compound & symmetry & functional & result \\
\hline
orthorhombic AsClO4Sr2 & Cmce & r2SCAN & modulus of rigidity (G) 33 GPa; E 83 GPa \\
triclinic BiO4Sc & P-1 & r2SCAN+rVV10 & volume 12.7 Å^3/atom \\
Ni2In2Sn & P3m1 & r2SCAN & volume 17.7 Å^3/atom \\
tetragonal Ba2F8LiNOTh2(001) surface & I-4m2 & r2SCAN+rVV10 & semilocal IP 6.03 eV; E_vac − E_CBM (semilocal DFT) 2.13 eV \\